Calculated properties

Within r2SCAN meta-GGA, Cr8 Hf1 Ta3 in P3m1 is found to have a mean Bader basin volume (Hf) of 13.2 Å³, a mean Bader basin volume (Ta) of 15.8 Å³ and a mean Bader basin volume (Cr) of 13.3 Å³.
Within r2SCAN meta-GGA, Pd1 Pt14 Ti1 in P4/mmm is found to have a mean Bader basin volume (Ti) of 8.6 Å³, a mean Bader basin volume (Pd) of 13.3 Å³ and a mean Bader basin volume (Pt) of 15.8 Å³.
Within r2SCAN meta-GGA, Hf3Ir2Si3 in Cmcm is found to have a mean Bader basin volume (Hf) of 14.0 Å³, a mean Bader basin volume (Ir) of 21.8 Å³ and a mean Bader basin volume (Si) of 14.6 Å³.
Bi1 Na5 O14 P4 in P$\bar{1}$ was studied in r2SCAN meta-GGA, where its mean Bader basin volume (Na) equals 8.8 Å³, its mean Bader basin volume (Bi) equals 17.8 Å³, its mean Bader basin volume (P) equals 2.9 Å³ and its mean Bader basin volume (O) equals 16.4 Å³.